When SrMgPd2Zn2 [P-3m1] is calculated with HISS, the average DOS within approximately ±0.2 eV of the Fermi level is 0.350 states/eV per atom.

We ran LDA (VWN) on ZrAgZn [P-6m2] (remark: doubtful) and found that its average DOS within approximately ±0.2 eV of the Fermi level is 0.617 states/eV per atom.

When Sr2RuCuSi2 [P-4m2] is calculated with HSE06, the average DOS within approximately ±0.2 eV of the Fermi level is 0.384 states/eV per atom.

When NbZrGe2As2 [P4mm] (on the lattice of HfZrGe2As2) is calculated with WC, the average DOS within approximately ±0.2 eV of the Fermi level is 0.276 states/eV per atom.

We ran PBEsol+U on MgCu2Zn2O5 [R3m] and found that its average DOS within approximately ±0.2 eV of the Fermi level is 0.546 states/eV per atom.

When FeCo [Amm2] is calculated with AM05, the average DOS within approximately ±0.2 eV of the Fermi level is 1.689 states/eV per atom.

We ran HSE06 on Nb2Ru [I4/mmm] and found that its average DOS within approximately ±0.2 eV of the Fermi level is 0.503 states/eV per atom and its Fermi velocity averaged over the Fermi surface is 5.764 10⁵ m/s.

We ran HISS on In3Al2N3P2 [R3m] and found that its average DOS within approximately ±0.2 eV of the Fermi level is 0.037 states/eV per atom.

We ran PBEsol on PtGaGe [F-43m] and found that its average DOS within approximately ±0.2 eV of the Fermi level is 0.331 states/eV per atom, its Fermi velocity averaged over the Fermi surface is 9.196 10⁵ m/s, its shear modulus (VRH average) is 25.18 GPa, its Hill-averaged Young's modulus is 70.99 GPa, its elastic tensor component C11 is 157.8 GPa and its elastic tensor component C12 is 118.2 GPa.

We ran BEEF-vdW on YZrCu2Ga2 [P-6m2] and found that its average DOS within approximately ±0.2 eV of the Fermi level is 0.746 states/eV per atom.

We ran rev-vdW-DF2 on In5N4P [R3m] (-0.75% uniaxial strain along [0001]) and found that its average DOS within approximately ±0.2 eV of the Fermi level is 0.065 states/eV per atom.

When MgLa2Al [Fm-3m] (lattice parameters set to MgY2Al values) is calculated with r²SCAN, the average DOS within approximately ±0.2 eV of the Fermi level is 0.665 states/eV per atom and the Fermi velocity averaged over the Fermi surface is 3.416 10⁵ m/s.

We ran HISS+SOC on NbPt2Cu [Pmmm] and found that its average DOS within approximately ±0.2 eV of the Fermi level is 0.359 states/eV per atom and its Fermi velocity averaged over the Fermi surface is 7.680 10⁵ m/s.

We ran WC on MgAgZn [P-6m2] and found that its average DOS within approximately ±0.2 eV of the Fermi level is 0.276 states/eV per atom and its Fermi velocity averaged over the Fermi surface is 10.46 10⁵ m/s.

When Sr2AuAl [R3m] is calculated with r2SCAN+rVV10, the average DOS within approximately ±0.2 eV of the Fermi level is 0.801 states/eV per atom and the Fermi velocity averaged over the Fermi surface is 3.957 10⁵ m/s.

When Ba2VS2Se2 [I4/mmm] (lattice parameters set to Ba2TaS2Se2 values) is calculated with PBEsol, the average DOS within approximately ±0.2 eV of the Fermi level is 0.540 states/eV per atom, the spin polarization near the Fermi level is 89.36 % and the highest spin moment of any atom is 0.957 μB.

We ran HSE06 on CaZn4 [I4/mmm] and found that its average DOS within approximately ±0.2 eV of the Fermi level is 0.416 states/eV per atom.

When ScHfAu4 [P4/mmm] is calculated with AM05, the average DOS within approximately ±0.2 eV of the Fermi level is 0.277 states/eV per atom.

When MgYPdCu [F-43m] is calculated with LDA, the average DOS within approximately ±0.2 eV of the Fermi level is 0.582 states/eV per atom, the Fermi velocity averaged over the Fermi surface is 6.106 10⁵ m/s, the shear modulus (VRH average) is 23.92 GPa, the Hill-averaged Young's modulus is 66.35 GPa, the elastic tensor component C11 is 131.7 GPa and the elastic tensor component C12 is 80.75 GPa.

We ran rSCAN on MgCuPd2 [P4/mmm] (remark: doubtful) and found that its average DOS within approximately ±0.2 eV of the Fermi level is 0.270 states/eV per atom.

When NbS [P-6m2] is calculated with optB88-vdW, the average DOS within approximately ±0.2 eV of the Fermi level is 0.651 states/eV per atom and the Fermi velocity averaged over the Fermi surface is 5.353 10⁵ m/s.

We ran LDA on TiO3 [P6_3/mmc] and found that its average DOS within approximately ±0.2 eV of the Fermi level is 0.304 states/eV per atom.

We ran PBEsol on Au2AgCoIn2 [C2] (remark: not the ground state; doubtful) and found that its average DOS within approximately ±0.2 eV of the Fermi level is 0.753 states/eV per atom, its spin polarization near the Fermi level is -42.54 % and its highest spin moment of any atom is 0.902 μB.

When Mo4Ni3 [P6/mmm] is calculated with BLYP, the average DOS within approximately ±0.2 eV of the Fermi level is 1.139 states/eV per atom.

When BaLaV2O5 [P4/mmm] is calculated with WC, the average DOS within approximately ±0.2 eV of the Fermi level is 0.790 states/eV per atom, the spin polarization near the Fermi level is 68.56 % and the highest spin moment of any atom is 1.393 μB.

When CuGeTe [Pmn2_1] (lattice parameters set to PdGeTe values) is calculated with r²SCAN, the average DOS within approximately ±0.2 eV of the Fermi level is 0.486 states/eV per atom, the Drude ħω_p (rms average over x, y and z) is 4.905 eV and the orientation-averaged ρλ product is 13.42 10⁻¹⁶ Ω m².

We ran BLYP on ferrous sulfide (FeS) [P6_3/mmc] and found that its average DOS within approximately ±0.2 eV of the Fermi level is 1.267 states/eV per atom.

We ran TPSS on TiPt2Se5Te [Cm] (at p = 3 GPa) and found that its average DOS within approximately ±0.2 eV of the Fermi level is 0.187 states/eV per atom.

When TiRh [P2/m] is calculated with HISS, the average DOS within approximately ±0.2 eV of the Fermi level is 0.532 states/eV per atom.

We ran HSE06 on La2GaSe [R-3m] and found that its average DOS within approximately ±0.2 eV of the Fermi level is 0.374 states/eV per atom.

We ran LAK on SrPb2SnO [P4/mmm] (on the lattice of Ba2SrSnO) (remark: doubtful) and found that its average DOS within approximately ±0.2 eV of the Fermi level is 0.264 states/eV per atom.

We ran HSE06 on ZrPd5 [Cmmm] and found that its average DOS within approximately ±0.2 eV of the Fermi level is 0.223 states/eV per atom.